Calculated properties

SevenNet-0 (machine-learned potential) predicts that oxygen-site fluorine (F_O) (3-fold site) in monoclinic AlGeLaO5 (#15) (1-in-20 replacement) has a substitution energy of -0.47 eV. HSE06 predicts that ScNb8 (I4/mmm) has a calculated bandgap energy of 0.00 eV. HSE06 predicts that monoclinic AsMg8O2S5 (#8) (distant dopant pair) has a cell parameter a of 12.36 Å, a unit-cell parameter b of 15.54 Å, a lattice parameter c of 8.979 Å and a minimum distance between the two arsenic atoms of 5.894 Å. HSE06 gives nitrogen-site bromine (Br_N) (site 2 of 2) in rhombohedral Al8C3N4 (#166) (with 25% bromine) a mean density of states in a window of roughly ±0.4 eV centred on EF of 0.085 states/eV per atom. PBEsol gives LaYBi2 (R-3m) a mean density of states in a window of roughly ±0.4 eV centred on EF of 0.191 states/eV per atom. HSE06 gives phosphorus-site germanium (Ge_P) (site 2 of 2) in rhombohedral B2PSb (#160) (1-in-18 replacement) (remark: doubtful: it includes the strain energy of another functional's geometry) a substitution energy of 1.08 eV. r2SCAN predicts that neutral antisite copper on the rhodium sublattice (Cu_Rh) (8-fold site) in tetragonal Al2CuRh3 (#123) (24-atom simulation cell) has a mean density of states in a window of roughly ±0.4 eV centred on EF of 0.408 states/eV per atom. vdW-DF-cx gives titanium-site tantalum (Ta_Ti) in tetragonal RhTi2 (#139) (1-in-18 replacement) a mean density of states in a window of roughly ±0.4 eV centred on EF of 0.638 states/eV per atom. WC predicts that rhombohedral Ag2F6Pt (#148) has a calculated widest DOS gap near the Fermi level EF of 2.117 eV and a calculated E_LUMO − E_HOMO of 2.117 eV. HSE06 predicts that a neutral scandium monovacancy (V_Sc) (site 2 of 3) in orthorhombic AsSc5Se4 (#71) (30-atom simulation cell) has a mean density of states in a window of roughly ±0.4 eV centred on EF of 0.393 states/eV per atom. optB88-vdW predicts that Zr4GaSnN2 (P-6m2) has a mean density of states in a window of roughly ±0.4 eV centred on EF of 0.421 states/eV per atom. r2SCAN gives the (11-20) rhombohedral AgAu6Sn8 surface (#148) (8.1 Å thick layer) an average nearest-neighbor distance ⟨dNN⟩ of 2.756 Å, a film thickness (nucleus to nucleus) of 7.511 Å and a smallest interatomic separation of 2.684 Å.